## CrTa<sub>11</sub>N<sub>12</sub> (C2, No. 5)
DFT-r2SCAN results
mass per unit volume: 14.37 g/cm^3
E<sub>compound</sub> − E<sub>competing</sub> phases: 66 meV atom⁻¹
atomization energy per atom: 7.44 eV per atom
DOS at E<sub>F</sub>: 0.04 per eV per atom

## KCaNb<sub>2</sub>O<sub>6</sub> (Cmmm, No. 65)
r2SCAN+rVV10 results
mass per unit volume: 4.77 g/cm^3
E<sub>compound</sub> − E<sub>competing</sub> phases: 16 meV atom⁻¹
atomization energy per atom: 6.36 eV per atom
DOS at E<sub>F</sub>: 0.18 per eV per atom

## SrCoRuO<sub>5</sub> (C2/c, No. 15)
DFT-r2SCAN results
mass per unit volume: 5.30 g/cm^3
E<sub>compound</sub> − E<sub>competing</sub> phases: 41 meV atom⁻¹
atomization energy per atom: 5.12 eV per atom

## Tl<sub>8</sub>PbSnTe<sub>6</sub> (I4/m, No. 87)
r2SCAN+rVV10 results
mass per unit volume: 8.84 g/cm^3
E<sub>compound</sub> − E<sub>competing</sub> phases: 0 meV atom⁻¹
atomization energy per atom: 2.89 eV per atom

## FeCo<sub>2</sub>Ge<sub>3</sub> (Pmma, No. 51)
DFT-r2SCAN results
mass per unit volume: 7.81 g/cm^3
E<sub>compound</sub> − E<sub>competing</sub> phases: 112 meV atom⁻¹
atomization energy per atom: 4.32 eV per atom
DOS at E<sub>F</sub>: 0.45 per eV per atom

## NbReSi (Pnma, No. 62), treated as non-magnetic
DFT-r2SCAN results
mass per unit volume: 11.19 g/cm^3
atomization energy per atom: 6.68 eV per atom
DOS at E<sub>F</sub>: 0.642 per eV per atom

## NiO (Fm-3m)
r2SCAN+rVV10 results
mass per unit volume: 6.94 g/cm^3
E<sub>compound</sub> − E<sub>competing</sub> phases: -63 meV atom⁻¹
atomization energy per atom: 5.09 eV per atom
experiment: density = 6.7 g/cm³ (bunsenite, synthetic), cohesive energy = 4.7237 eV per atom (cubic, 0 K)

## Pd8B (Fm-3m), no spin
DFT-r2SCAN results
mass per unit volume: 11.15 g/cm^3
atomization energy per atom: 4.46 eV per atom
DOS at E<sub>F</sub>: 0.846 per eV per atom

## LiAsN<sub>2</sub> (Pna2<sub>1</sub>, No. 33)
DFT-r2SCAN results
mass per unit volume: 4.21 g/cm^3
E<sub>compound</sub> − E<sub>competing</sub> phases: 43 meV atom⁻¹
atomization energy per atom: 3.76 eV per atom

## C6N4 (P21/c)
r2SCAN+rVV10 results
mass per unit volume: 1.43 g/cm^3
E<sub>compound</sub> − E<sub>competing</sub> phases: 670 meV atom⁻¹
atomization energy per atom: 5.89 eV per atom

## Na<sub>7</sub>Sr<sub>8</sub>Mn<sub>8</sub>SnH<sub>48</sub> (Cm, No. 8)
DFT-r2SCAN results
mass per unit volume: 3.04 g/cm^3
E<sub>compound</sub> − E<sub>competing</sub> phases: 13 meV atom⁻¹
atomization energy per atom: 2.59 eV per atom

## Mg2ZnTe3 (Cc)
SCAN results
mass per unit volume: 4.33 g/cm^3

## nickel sulfate (Cmcm, No. 63)
r2SCAN+rVV10 results
mass per unit volume: 4.10 g/cm^3
E<sub>compound</sub> − E<sub>competing</sub> phases: -112 meV atom⁻¹
atomization energy per atom: 4.69 eV per atom
experiment: density = 4.01 g/cm³ (orthorhombic, 298 K)

## Y3PdSn3 (C2/m)
DFT-r2SCAN results
mass per unit volume: 6.84 g/cm^3
E<sub>compound</sub> − E<sub>competing</sub> phases: 11 meV atom⁻¹
atomization energy per atom: 4.65 eV per atom
DOS at E<sub>F</sub>: 0.45 per eV per atom

## Ga<sub>2</sub>BiTe (P4/mmm, No. 123)
r2SCAN+rVV10 results
mass per unit volume: 7.82 g/cm^3
E<sub>compound</sub> − E<sub>competing</sub> phases: 161 meV atom⁻¹
atomization energy per atom: 2.83 eV per atom
DOS at E<sub>F</sub>: 0.36 per eV per atom

## Mg<sub>8</sub>CrPd<sub>40</sub>Sb<sub>7</sub> (I4/mmm, No. 139)
DFT-r2SCAN results
mass per unit volume: 9.47 g/cm^3
E<sub>compound</sub> − E<sub>competing</sub> phases: 29 meV atom⁻¹
atomization energy per atom: 4.01 eV per atom
DOS at E<sub>F</sub>: 0.35 per eV per atom